Simulation summary

Ni6SnTe2 in I4mm / PBEsol+DMFT / maximum PM-phase persistent d-shell moment 0.110 μB / max. instantaneous d moment 0.986 μB / ratio of the quasiparticle effective mass to the band mass 1.452
VNbO4 in C2/m / PBEsol+DMFT / maximum PM-phase persistent d-shell moment 1.918 μB / max. instantaneous d moment 2.134 μB
ScZr4Co5 in P4/mmm / PBEsol+DMFT / maximum PM-phase persistent d-shell moment 0.573 μB / max. instantaneous d moment 1.521 μB / ratio of the quasiparticle effective mass to the band mass 1.834
LaScRhSi2 in I-4m2 / PBEsol+DMFT / maximum PM-phase persistent d-shell moment 0.027 μB / max. instantaneous d moment 1.212 μB / ratio of the quasiparticle effective mass to the band mass 1.025
Mo3PbO8 in No. 71 / PBEsol+DMFT / maximum PM-phase persistent d-shell moment 0.839 μB / max. instantaneous d moment 1.772 μB / ratio of the quasiparticle effective mass to the band mass 2.225
(10-11)-oriented Fe2Sb3 surface in No. 167, 10.4 Å slab / PBEsol+DMFT / maximum PM-phase persistent d-shell moment 1.909 μB / max. instantaneous d moment 2.342 μB / ratio of the quasiparticle effective mass to the band mass 2.740
Fe7Ir in No. 139, neutral Ir monovacancy, periodic cell with 32 atoms / PBEsol+DMFT / maximum PM-phase persistent d-shell moment 2.275 μB / max. instantaneous d moment 2.633 μB
Ir3CoSi2 in Pmc21 / PBEsol+DMFT / maximum PM-phase persistent d-shell moment 0.386 μB / max. instantaneous d moment 1.442 μB / ratio of the quasiparticle effective mass to the band mass 1.376
Ni in No. 225, Mg substitutional, 1/27 substitution / PBEsol+DMFT / maximum PM-phase persistent d-shell moment 0.308 μB / max. instantaneous d moment 1.041 μB
alpha-V2O5 / PBEsol+DMFT / maximum PM-phase persistent d-shell moment 0.012 μB / max. instantaneous d moment 1.462 μB
(001)-oriented CrAl12 surface in No. 204, 3.7 Å slab / PBEsol+DMFT / maximum PM-phase persistent d-shell moment 3.480 μB / max. instantaneous d moment 3.701 μB
Mg3MnO4 in No. 65 / PBEsol+DMFT / maximum PM-phase persistent d-shell moment 4.836 μB / max. instantaneous d moment 4.852 μB